Task: estimate the SevenNet-0 (machine-learned potential) result for CaAu2AlS4 [I-42m].
Answer: heat of formation -0.8 eV/atom